TiMnSr₂O₅ (Ima2) by r²SCAN+U => min. optical phonon freq. 100 cm-1
VO (Pmmn) by r²SCAN+U => min. optical phonon freq. 197 cm-1